Simulation summary

Formula; Space group; Functional; Volume per atom [A^3/atom]
Mg4SeTe3; Pmn21; DFT (r2SCAN); 32
Mg3S2Se; Cc; DFT (r2SCAN); 24